DFT results

amorphous TiSi2O6, one CO2 molecule, at one cell's bottleneck, in a ring of 2 Ti, 4 Si and 6 O atoms, centred 2.3 Å from the nearest atom of the undisturbed glass, closest contact C to O 2.51 Å by r²SCAN+rVV10 (remark: a learned potential made the glass; bonds of the glass change; for the intact gas, which may also react with the glass) → diffusion jump length λ 6.5 Å, max. net displacement of a matrix atom in the diffusion jump 0.5 Å, barrier height of that single hop above the higher of its two minima, at coarser numerical settings 1.08 eV, single-hop migration barrier from the deeper site (coarser settings) 1.20 eV
vitreous Hf2Si2O5N2, one He atom, at one cell's bottleneck, in a ring of 2 Hf, 2 Si, 2 N and 2 O atoms, centred 1.84 Å from the nearest atom of the undisturbed glass, closest contact He to O 2.06 Å by r²SCAN+rVV10 (remark: a learned potential made the glass) → diffusion jump length λ 4.3 Å, max. net displacement of a matrix atom in the diffusion jump 0.5 Å, barrier height of that single hop above the higher of its two minima, at coarser numerical settings 1.01 eV, single-hop migration barrier from the deeper site (coarser settings) 1.46 eV
borosilicate glass (Si30B8O72 model, Si:B = 15:4), one He atom, at one cell's bottleneck, in a ring of 8 Si, 2 B and 10 O atoms, centred 2.48 Å from the nearest atom of the undisturbed glass, closest contact He to O 2.55 Å by r²SCAN+rVV10 (remark: the glass is a bond-switching model) → diffusion jump length λ 5.1 Å, max. net displacement of a matrix atom in the diffusion jump 0.1 Å, barrier height of that single hop above the higher of its two minima, at coarser numerical settings 0.10 eV, single-hop migration barrier from the deeper site (coarser settings) 0.11 eV
hydrogenated amorphous silicon carbon nitride (SiCN:H) with 21 at.% H (model composition Si46N32C26H28), one Ne atom, at one cell's bottleneck, in a ring of 10 Si, 7 C and 3 N atoms, centred 1.83 Å from the nearest atom of the undisturbed glass, closest contact Ne to H 1.97 Å by r²SCAN+rVV10 (remark: the glass is a bond-switching model) → diffusion jump length λ 5.0 Å, max. net displacement of a matrix atom in the diffusion jump 0.1 Å, barrier height of that single hop above the higher of its two minima, at coarser numerical settings 0.33 eV, single-hop migration barrier from the deeper site (coarser settings) 0.34 eV
amorphous organosilica (SiCOH) with a quarter of its siloxane linkages replaced by Si-CH2-Si (represented by Si32C16O48H32), one NH3 molecule, at one cell's bottleneck, in a ring of 10 Si, 3 C and 7 O atoms, centred 2.07 Å from the nearest atom of the undisturbed glass, closest contact H to O 1.94 Å by r²SCAN+rVV10 (remark: the glass is a bond-switching model) → diffusion jump length λ 3.7 Å, max. net displacement of a matrix atom in the diffusion jump 1.5 Å, barrier height of that single hop above the higher of its two minima, at coarser numerical settings 0.32 eV, single-hop migration barrier from the deeper site (coarser settings) 0.61 eV
vitreous Al3O3N, one Kr atom, at one cell's bottleneck, in a ring of 5 Al, 2 N and 3 O atoms, centred 1.84 Å from the nearest atom of the undisturbed glass, closest contact Kr to N 2.47 Å by r²SCAN+rVV10 (remark: a learned potential made the glass; bonds of the glass change; a lower path may be missing) → diffusion jump length λ 3.3 Å, max. net displacement of a matrix atom in the diffusion jump 0.9 Å, barrier height of that single hop above the higher of its two minima, at coarser numerical settings 1.14 eV, single-hop migration barrier from the deeper site (coarser settings) 1.95 eV
vitreous Ta2O5, one Ne atom, at one cell's bottleneck, in a ring of 5 Ta and 5 O atoms, centred 1.5 Å from the nearest atom of the undisturbed glass, closest contact Ne to O 2.29 Å by r²SCAN+rVV10 (remark: a learned potential made the glass; the top is approximate, as no saddle converged) → diffusion jump length λ 3.7 Å, max. net displacement of a matrix atom in the diffusion jump 0.5 Å, barrier height of that single hop above the higher of its two minima, at coarser numerical settings 0.38 eV, single-hop migration barrier from the deeper site (coarser settings) 0.88 eV